| Formula | Symmetry | System | Theory | Remark | Result |
|---|---|---|---|---|---|
| InAl2N2Sb | P3m1 | - | PET-OMAD-S (machine-learned potential) | without LO-TO splitting | maximum zone-center phonon frequency (no LO-TO splitting) 667 cm⁻¹ |
| Fe3 Ni12 Pd1 | P4/mmm | - | PET-OMat-S (machine-learned potential) | - | frequency of the lowest Γ-point optical mode (negative values denote imaginary frequencies) 83.36 cm⁻¹ |
| CeY3Rh4P4 | C2 | -1% biaxial strain in the (001) plane | DFT (r2SCAN) | - | ΔE vs. the undeformed cell 2.611 meV per atom; half-trace of the in-plane stress tensor (compression negative) -2.206 GPa |
| nitrogen dioxide | P-1 | - | rVV10 | doubtful | effective mass of electrons 1.83 m_e |
| Ge1 Mn1 Se4 | C2/m | ferromagnetically ordered | rVV10 | - | average DOS within approximately ±0.4 eV of the Fermi level 0.453 states/eV per atom; spin polarisation near the Fermi level -8.57 %; max. atomic spin moment m_s 2.756 μ_B |
| Li3MgIn4 | P-4m2 | - | DFT (r2SCAN) | - | volume 21.1 Å^3/atom |
| Al2 As3 In4 Sb3 | P-4m2 | +1.2% isotropic strain within the (001) plane | M08-HX | doubtful | optical extinction coefficient at a wavelength of 589 nm 0.000 |
| Au1 Ti4 Tl3 | P4/mmm | - | DFT (PBEsol) | without LO-TO splitting | maximum zone-center phonon frequency (no LO-TO splitting) 223 cm⁻¹ |
| Ca1 Zn1 | Cmcm | - | PET-OMat-S (machine-learned potential) | - | volume 26.6 Å^3/atom |
| Fe1 Hf2 Si1 | Cmcm | - | hybrid DFT (HSE06) | doubtful: it relaxed to a cell whose proportions differ from the given one's by over 8% | net magnetization 0.31 μB/atom |
| Bi1 S6 Sc1 Y2 | C2/m | - | WC | - | effective mass of electrons 0.35 m_e |
| HfZrTiWS8 | P2/m | - | r2SCAN+rVV10 | - | average DOS within approximately ±0.4 eV of the Fermi level 0.362 states/eV per atom |